Calculated properties

1. Sc4Rh7Ge6 in Im-3m, Si-for-Ge substitution (SiGe), 1-in-12 replacement: r2SCAN density of states within about 0.4 eV of the Fermi level 0.408 states/eV per atom
2. Ti2AlC MAX phase, Y-for-Ti substitution (YTi), 1-in-16 replacement: r²SCAN+D3(BJ)-ATM density of states within about 0.4 eV of the Fermi level 0.402 states/eV per atom
3. CaFe2Si2 in Fmmm: AM05+U density of states within about 0.4 eV of the Fermi level 0.913 states/eV per atom, spin polarisation near the Fermi level -35.89 %, largest spin moment on one atom 0.680 μB
4. Ag3GeS4 in I-42m, neutral He in an interstitial position (He_i), 32 atoms per supercell: r2SCAN density of states within about 0.4 eV of the Fermi level 0.517 states/eV per atom
5. Sc4Ge3 in I-43d: HSE06 density of states within about 0.4 eV of the Fermi level 0.402 states/eV per atom, shear modulus (Hill average) 57.25 GPa, Young's modulus (Hill average) 141.2 GPa, elastic constant C11 187.2 GPa, elastic constant C12 38.77 GPa, elastic constant C44 48.08 GPa
6. ZrP in R3m, neutral P vacancy (VP) (site 2 of 2), 28 atoms per supercell: r2SCAN density of states within about 0.4 eV of the Fermi level 0.366 states/eV per atom
7. TaNiSi in F-43m: LDA density of states within about 0.4 eV of the Fermi level 0.774 states/eV per atom
8. Ni3Au in I4/mmm, Li-for-Ni substitution (LiNi) (site 1 of 2), dopant: Li, 16.7%: HSE06 (remark: doubtful: the cell isn't fully relaxed) density of states within about 0.4 eV of the Fermi level 0.237 states/eV per atom, spin polarisation near the Fermi level -4.75 %, net spin moment of the cell 4.894 μB, largest spin moment on one atom 1.028 μB
9. Ca2Cu4Zn3Al in P-4m2: r2SCAN density of states within about 0.4 eV of the Fermi level 0.429 states/eV per atom
10. SrAg5 in F-43m, Y substituting for Sr, 1 in 4: HSE06 density of states within about 0.4 eV of the Fermi level 0.351 states/eV per atom
11. Y2Co2In in P4/mbm: PBEsol+SOC density of states within about 0.4 eV of the Fermi level 0.993 states/eV per atom, largest orbital moment on one atom, in size 0.037 μB
12. SrPd2Zn in C2/m, neutral Pd-on-Sr antisite (PdSr) (20-fold site), 36 atoms per supercell: vdW-DF2 density of states within about 0.4 eV of the Fermi level 0.301 states/eV per atom
13. La6AsP2Te3 in P-1: HSE06 density of states within about 0.4 eV of the Fermi level 0.340 states/eV per atom
14. SnGe8C in Cm: PBEsol density of states within about 0.4 eV of the Fermi level 0.105 states/eV per atom, shear modulus (Hill average) 47.59 GPa, Young's modulus (Hill average) 117.3 GPa, highest zone-centre vibration of the computed cell 593.7 cm⁻¹, Poisson's ratio (Hill average) 0.233, Vickers hardness (empirical estimate) 7.186 GPa
15. Sr2Pt3Al4Ge in P-4m2, Sn substituting for Ge, 1 in 4: vdW-DF3-opt2 density of states within about 0.4 eV of the Fermi level 0.487 states/eV per atom
16. Ca2Ru2O7 in I41/amd, Ta-for-Ru substitution (TaRu), 1-in-8 replacement: rev-vdW-DF2 density of states within about 0.4 eV of the Fermi level 0.594 states/eV per atom
17. Ba2PtAs2 in C2/m, Te substituting for As (3-fold site), 1 in 12: MS-B86bl density of states within about 0.4 eV of the Fermi level 0.388 states/eV per atom
18. Au4InSb in P2/c: AM05 density of states within about 0.4 eV of the Fermi level 0.367 states/eV per atom
19. CaRh2P2 in I4/mmm: LAK density of states within about 0.4 eV of the Fermi level 0.493 states/eV per atom
20. NbPd12Al3 in P4/mmm, Zn-for-Pd substitution (ZnPd) (site 2 of 5), dopant: Zn, 8.33%: PBEsol density of states within about 0.4 eV of the Fermi level 0.231 states/eV per atom
21. La4Ge3 in I-43d, Si substituting for Ge, 1 in 12: PBEsol density of states within about 0.4 eV of the Fermi level 0.602 states/eV per atom
22. Ti4Mo4C3N5 in P3m1: LDA density of states within about 0.4 eV of the Fermi level 0.514 states/eV per atom
23. beta-MoGe2 in I4/mmm, Ag-for-Ge substitution (AgGe), 1-in-18 replacement: OFR2 density of states within about 0.4 eV of the Fermi level 0.378 states/eV per atom
24. V5Al in C2/m: PBEsol density of states within about 0.4 eV of the Fermi level 1.075 states/eV per atom
25. Sr3Cu2Ge3 in Cmcm, neutral Sr vacancy (9-fold site), 32-atom cell: PBEsol (remark: doubtful: it relaxed to a cell whose proportions differ from the given one's by over 8%) density of states within about 0.4 eV of the Fermi level 0.484 states/eV per atom
26. AgInSe2 in R-3m: HSE06 density of states within about 0.4 eV of the Fermi level 0.173 states/eV per atom
27. TiW6 in R-3m, neutral W vacancy (VW) (next to 3 Ti and 11 W), 28 atoms per supercell: r²SCAN+SOC density of states within about 0.4 eV of the Fermi level 0.617 states/eV per atom
28. D022 VPd3, Sn-for-Pd substitution (Sn_Pd) (site 2 of 2), 1-in-24 replacement: r2SCAN density of states within about 0.4 eV of the Fermi level 0.767 states/eV per atom, spin polarisation near the Fermi level 43.97 %, net spin moment of the cell 11.99 μB, largest spin moment on one atom 1.625 μB
29. Fe2Ge in P-62m: r²SCAN+rVV10 (remark: doubtful: the cell's symmetry or starting geometry may have kept it from a lower structure) density of states within about 0.4 eV of the Fermi level 0.534 states/eV per atom, spin polarisation near the Fermi level -53.61 %, largest spin moment on one atom 2.669 μB
30. Ti3InN2 in P63/mmc, neutral Ti interstitial, 48-atom cell: OFR2 density of states within about 0.4 eV of the Fermi level 0.532 states/eV per atom
31. WMo5Ir4Pt2 in Pmm2, neutral Mo vacancy (VMo) (site 1 of 5), 48 atoms per supercell: PBEsol density of states within about 0.4 eV of the Fermi level 0.708 states/eV per atom
32. Ba2CuO3 in Immm, Bi-for-Cu substitution (BiCu), dopant: Bi, 11.1%: PBEsol (remark: doubtful: the cells may differ in a second way, such as a distortion that only some of them made, so their differences needn't come from the stated change) density of states within about 0.4 eV of the Fermi level 0.141 states/eV per atom